Calculated properties

Within DFT (LDA), V substituting for Zr (next to 6 S) in Zr3S4Se2 (space group P-3m1) (8.33% V) is found to have a calculated energy of the lowest unoccupied state relative to the highest occupied state of 0.000 eV.